Computed values

platinum (space group #225), Nb_Pt at the (111) CTB by r2SCAN (remark: this method missed its lab check; the reference site may not be converged) -> Δγ per 1% of sites (dilute random solution estimate) -4.7 mJ/m²